Computed values

transition-state theory on rev-vdW-DF2//r2SCAN+rVV10 run on α-cristobalite SiO2(101) with 4.9 single silanols per nm², reaction O-H* + Pd(acac)2 → O-Pd(acac)* + Hacac (first ligand exchange), 1.63 nm² cell (remark: r2SCAN+rVV10 missed its lab check on barriers; the products lie above the transition state) finished: log10 of the rate constant of crossing the barrier in s⁻¹ (from the adsorbed state, 100 °C) = -2.4, log10 of the rate constant of crossing the barrier in s⁻¹ (from the adsorbed state, 200 °C) = 0.8, log10 of the rate constant of crossing the barrier in s⁻¹ (from the adsorbed state, 300 °C) = 2.8, log10 of the rate constant of crossing the barrier in s⁻¹ (from the adsorbed state, 400 °C) = 4.2
transition-state theory on RPBE//r2SCAN+rVV10 run on (0001)-oriented β-Si3N4 covered by NH2 and NH species at respective areal densities of 6.0 and 6.0 per nm², etch step (*N)2(*NH)HfF + HF(g) + H2O(g) → (*N)2HfF2···*NH2 + H2O(g) (HF adding across the Hf-N back bond (to *NH), with H2O as the proton's relay; Hf in place of the reacting Si atom; the site also has a dative bond to *NH), supercell cross-section 1.50 nm² (remark: r2SCAN+rVV10 missed its lab check on barriers) finished: log10 of the rate constant of crossing the barrier in s⁻¹ (from the adsorbed state, 25 °C) = 2.6, log10 of the rate constant of crossing the barrier in s⁻¹ (from the adsorbed state, 250 °C) = 7.2, log10 of the rate constant of crossing the barrier in s⁻¹ (from the adsorbed state, 600 °C) = 9.6